Computed values

compound; space group; system; functional; remark; result
BiAsSe; Pnma, No. 62; (210) facet, terminated by BiAsSe over BiAsSe; r2SCAN+rVV10; -; "outward displacement of the outermost Se atoms relative to the slab centre 0.10 Å; outward displacement of the outermost As atoms relative to the slab centre 0.09 Å; outward displacement of the outermost Bi atoms relative to the slab centre 0.12 Å"
Pd2CeAs2; I4/mmm, No. 139; (101) facet, terminated by As over Pd; r²SCAN; -; local moment on the cerium atoms nearest the surface 1.00 μ_B
CsPO2F2; Pnma, No. 62; point defect V_F^×, site 4c at 0.48 0.25 0.95, F-rich; r²SCAN; -; formation enthalpy 5.36 eV
zircon-type HfSiO4; -; Ti_Hf-N_O complex; HSE; "N_O–Ti_Hf(+5) may not be converged; the host may rearrange around N_O–Ti_Hf(+5)"; total magnetic moment in charge state +5 0 μ_B
Zn3AgSr4; Pmm2, No. 25; (100) facet, terminated by Sr2AgZn over Sr2Zn2; r²SCAN; -; electron work function 2.84 eV
PrLiO2; P2_1/c, No. 14; point defect Zr_Pr; DD-RSH-CAM; "further charges may be stable; 4f levels left out"; "E(0/+1) - E_VBM 5.26 eV; E_CBM - E(0/+1) 0.97 eV; E(−1/0) - E_VBM 5.45 eV; E_CBM - E(−1/0) 0.79 eV"
GaBiTe; Cm, No. 8; -; r2SCAN+rVV10; -; atomic volume 31.0 A^3/atom
VZn2N3; Cmc2_1, No. 36; point defect Si_V; r2SCAN with HSE06 band edges; further charges may be stable; "unpaired electron number in the q = 0 state 1; unpaired electron number in the q = -1 state 0.00"